Task: estimate the r2SCAN+rVV10 result for HfCp2Cl2 adsorbed on dried amorphous SiO2, with strained, exposed Si and 1.4 free OH per nm² (coverage 0.69 per nm², intact) (remark: one small patch, and a learned potential made the glass; the surface is metastable, as it has a lower form).
Answer: E_def,surf 2.57 eV, adsorbate deformation energy 1.25 eV, E_int between the deformed adsorbate and surface -4.97 eV and nonlocal correlation contribution to the adsorption energy (dispersion) -0.57 eV

Q: What does r2SCAN+rVV10 give for NF3 adsorbed on the clean, buckled-dimer Si(100)-p(2×2) surface (coverage 0.85 per nm², intact) (remark: at best metastable, as a reacted form is lower in r2SCAN+rVV10)?
A: The E_def,surf is 0.03 eV, the adsorbate deformation energy is 0.03 eV, the E_int between the deformed adsorbate and surface is -0.36 eV, the nonlocal correlation contribution to the adsorption energy (dispersion) is -0.17 eV, the change in zero-point energy upon adsorption is 0.03 eV and the highest harmonic vibrational frequency of the adsorbate is 986 cm-1.

Q: What does r2SCAN+rVV10 give for amorphous HfO2 bearing 6.7 OH per nm², with adsorbed MoCl5 (coverage 0.84 per nm², intact) (remark: one small patch, and a learned potential made the glass; a bond of the surface opens)?
A: The E_def,surf is 3.70 eV, the adsorbate deformation energy is 1.74 eV, the E_int between the deformed adsorbate and surface is -8.31 eV, the nonlocal correlation contribution to the adsorption energy (dispersion) is -0.64 eV, the change in zero-point energy upon adsorption is 0.03 eV and the highest harmonic vibrational frequency of the adsorbate is 808 cm-1.